Calculated properties

[r2SCAN+rVV10] Ba2HfS4 (I4/mmm): incompressibility = 64 GPa
[r²SCAN] Y3Mg3NiPt2 (P-62m): incompressibility = 85 GPa